Compound; Symmetry; Case; Theory; Largest spin moment on one atom [μB]
trigonal HfPtS2Se2; P-3m1; Br-on-Se substitution, substitution level 1/8; r²SCAN; 0.102